Simulation summary

At the GGA-PBEsol level, CrFe$_{3}$N$_{4}$ [Pc] shows a V/N of 9 Å3/atom.
At the r²SCAN level, Ba$_{2}$Ca$_{4}$TiO$_{8}$ [I4/mmm] shows a median energy of optical transitions of 8.401 eV.
At the N12 level, Cs$_{4}$TiO$_{4}$ [C2/m] (remark: doubtful) shows an electron effective mass m* of 2.30 m_e.
According to GGA-PBEsol, RbHg2GaTe4 [I222] has an electron effective mass m* of 0.19 m_e.
According to r²SCAN, Ca2Ga2O5 [Ima2] (+2.4% uniaxial strain along [010]) has a V/N of 12 Å3/atom.
According to MACE-MPA-0 (machine-learned potential), Zr2ScRh3 [Immm] has an enthalpy of formation of -0.8 eV/atom.
At the Stillinger-Weber (force field) level, Cd$_{2}$Hg$_{2}$ZnSe$_{5}$ [I$\bar{4}$m2] ([001] axis strained by +2%, remaining dimensions unchanged) shows an E$_{strained}$ − E$_{unstrained}$ of 2.650 meV per atom and a σ$_{uniaxial}$ (tensile > 0) of 1.574 GPa.
At the HSE03 level, Ba3Mg3In2Ga [P-62m] (+3% biaxial strain in the (11-20) plane, other dimensions held) shows a calculated energy band gap of 0.0 eV.
According to GGA-PBEsol, Au$_{2}$CuBi [P4/mmm] (remark: without LO-TO splitting) has a highest optical phonon frequency at Γ of 160 cm^-1.
According to WC, WMo$_{2}$TaO$_{8}$ [P2/m] (under +3.38% shear between [100] and [001]) has an electronic DOS in a window of about ±0.4 eV centered on the Fermi energy of 0.429 states/eV per atom.
At the r²SCAN level, Pd3Au2Ga2 [C2/m] (-1% uniaxial strain along [001]) (remark: doubtful: the cells may differ in a second way, such as a distortion that only some of them made, so their differences needn't come from the stated change) shows a V/N of 16 Å3/atom.
At the mBEEF level, MgTe [Fm-3m] (+0.5% uniaxial strain along [001]) shows a median energy of optical transitions of 4.917 eV, an E$_{strained}$ − E$_{unstrained}$ of 0.163 meV per atom and a σ$_{uniaxial}$ (tensile > 0) of 0.408 GPa.